harmonic transition-state theory on r2SCAN+rVV10//rev-vdW-DF2 run on elementary step AlCl2* + * → AlCl* + Cl* on Rh(100) (remark: the same calculation in rev-vdW-DF2 missed its lab check on barriers) finished: log10 of the forward rate constant in s⁻¹ (200 °C) = 12.2, log10 of the forward rate constant in s⁻¹ (300 °C) = 12.2, log10 of the forward rate constant in s⁻¹ (400 °C) = 12.1, log10 of the backward rate constant in s⁻¹ (300 °C, per site at unit coverages) = 5.8
harmonic transition-state theory on rev-vdW-DF2 run on Ru(acac)3* -> Ru(CH3C(O)CHC(CH2)O)(acac)2* + H* on Ru(0001), CO precoverage 5.7 per nm², 1.59 nm² cell, acac: acetylacetonate (remark: this method missed its lab check on clean surfaces' barriers; may be too fast, as any rise to the separated fragments isn't counted) finished: log10 of the forward rate constant in s⁻¹ (200 °C) = 11.3, log10 of the forward rate constant in s⁻¹ (300 °C) = 11.6, log10 of the forward rate constant in s⁻¹ (400 °C) = 11.8
harmonic transition-state theory on rev-vdW-DF2 run on the reaction HfCp2Cl* → HfCpCl* + (Cp)* on Hf/N-terminated HfN(100) (remark: this method missed its lab check on barriers) finished: log10 of the forward rate constant in s⁻¹ (200 °C) = 11.3, log10 of the forward rate constant in s⁻¹ (300 °C) = 11.6, log10 of the forward rate constant in s⁻¹ (400 °C) = 11.8, log10 of the backward rate constant in s⁻¹ (300 °C, per site at unit coverages) = 7.6
harmonic transition-state theory on r2SCAN+rVV10//rev-vdW-DF2 run on reaction Al(C2H5)2(EtCp)* → Al(C2H5)(EtCp)* + C2H5* on Al/Ru-terminated RuAl(110) (remark: the same calculation in rev-vdW-DF2 missed its lab check on barriers; an adsorbate's ring lies on the surface, and has nearly left its metal; the slab's lower magnetic state isn't used) finished: log10 of the forward rate constant in s⁻¹ (200 °C) = 10.7, log10 of the forward rate constant in s⁻¹ (300 °C) = 11.2, log10 of the forward rate constant in s⁻¹ (400 °C) = 11.6, log10 of the backward rate constant in s⁻¹ (300 °C, per site at unit coverages) = 8.2
harmonic transition-state theory on RPBE//rev-vdW-DF2 run on reaction Zr(N(CH3)2)3(Cp)* → Zr(N(CH3)2)2(Cp)* + N(CH3)2* on Al-terminated D023-ZrAl3(110) (remark: the reactant is unbound in this method, so this means little) finished: log10 of the forward rate constant in s⁻¹ (200 °C) = 6.1, log10 of the forward rate constant in s⁻¹ (300 °C) = 7.1, log10 of the forward rate constant in s⁻¹ (400 °C) = 7.8
harmonic transition-state theory on optB88-vdW//rev-vdW-DF2 run on elementary step N2O* → N2* + O* on EtCp-covered Ir(111) (1.9 EtCp nm⁻²), supercell area of 1.61 nm² (remark: the same calculation in rev-vdW-DF2 missed its lab check on clean surfaces' barriers; no saddle was found on the path) finished: log10 of the forward rate constant in s⁻¹ (200 °C) = 13.0, log10 of the forward rate constant in s⁻¹ (300 °C) = 13.1, log10 of the forward rate constant in s⁻¹ (400 °C) = 13.1, log10 of the backward rate constant in s⁻¹ (300 °C, per site at unit coverages) = -4.6, log10 of the reaction probability per collision from the gas (300 °C, if the layer doesn't block it) = 0.0
harmonic transition-state theory on r2SCAN+rVV10//rev-vdW-DF2 run on reaction MoCp2Cl2* + Al(CH3)3* → MoCp2Cl* + Al(CH3)3Cl* on Mo(110) (remark: the same calculation in rev-vdW-DF2 missed its lab check on barriers; the barrier may be far too high, as the path may not begin at the reactant's lowest pose; only an estimate, as no saddle converged) finished: log10 of the forward rate constant in s⁻¹ (200 °C, per site at unit coverages) = 7.4, log10 of the forward rate constant in s⁻¹ (300 °C, per site at unit coverages) = 8.5, log10 of the forward rate constant in s⁻¹ (400 °C, per site at unit coverages) = 9.2